Computed values

clean monoclinic HfO2(-111) surface, band of the Hf-F stretch of F bonded to Hf and Mo (mixed with the symmetric Mo-F stretch of F bonded to Hf and Mo; the highest in wavenumber of 3 such; one mode per cell) at the reacting site after the step MoF6 → MoF5* + F*, lateral cell size 1.3 nm² by DFT (PBEsol) (remark: such values missed their lab check in r2SCAN+rVV10; other bonds also changed, which the equation doesn't show; the product may have lower forms) → harmonic wavenumber 506 cm-1
a 6-atom Zn cluster on α-cristobalite SiO2(101) with 4.9 F per nm², lowest form found, unreacted with the surface by DFT (PBEsol) (remark: the same calculation in r2SCAN+rVV10 missed its lab check; a larger cell may hold a lower, longer shape) → binding energy per atom against isolated adatoms (positive if bound) 0.38 eV, energy to detach one atom as an isolated adatom 0.46 eV, energy per atom relative to the bulk metal 1.17 eV, binding energy per atom against free atoms (positive if bound) 0.41 eV, energy to split into adsorbed clusters of 4 and 2 atoms 0.68 eV, energy to split into adsorbed clusters of 3 and 3 atoms 1.22 eV